Computed values

r²SCAN run on 4H-SiC, defect pair of O incorporated on the C sublattice and Be incorporated on the Si sublattice, 4H polytype, 0 charge state, C site with 4 Si neighbors at 1.88–1.90 Å and Si site with 4 C neighbors at 1.88–1.89 Å (remark: such values missed their lab check) finished: initial-state C 1s binding-energy shift from the perfect crystal (one atom 2.3 Å from the defect's centre) = -0.82 eV, initial-state C 1s binding-energy shift from the perfect crystal (mean over 2 atoms 2.4 Å from the defect's centre) = -0.82 eV, initial-state C 1s binding-energy shift from the perfect crystal (one atom 3.2 Å from the defect's centre) = 0.26 eV, initial-state C 1s binding-energy shift from the perfect crystal (mean over 2 atoms 3.7 Å from the defect's centre) = 0.26 eV, initial-state C 1s binding-energy shift from the perfect crystal (mean over 2 atoms 3.9 Å from the defect's centre) = 0.20 eV